| Formula | Case | Functional | Remark | Result |
|---|---|---|---|---|
| bare tungsten(110) | reaction HfCp2Cl2 → C10H9Cl2Hf* + H* (by C-H scission; HfCp2Cl2 = dichlorobis(cyclopentadienyl)hafnium) at a full inhibitor layer of acetic acid (bound by AcOH → C2H3O2* + ½ H2; 7.4 per nm²), 1.48 nm² supercell, gas pressure 10 Pa | transition-state theory on rev-vdW-DF2//r2SCAN+rVV10 | not checked against measurements; from a constrained structure, not a true saddle; the inhibitors move aside, over an unknown barrier; with estimated vibrations | log10 of the rate constant of the reaction from the adsorbed state in s⁻¹ (250 °C) -48.1 |
| Ru(0001)-(2×2) with 0.25 ML of O in hcp sites | C atom (bonded to 3 H and Si; C-Si 1.87 Å; one of 3 alike) of intact adsorbed SiMe4, θ = 0.99 nm⁻² | r2SCAN on r2SCAN+rVV10 geometries | the hole is probably overscreened in this small cell | Bader charge of C (with the core hole, counting its charge) -1.40 e; adsorbate's gain of Bader electrons with the core hole (which overstates the charge transfer) 0.22 |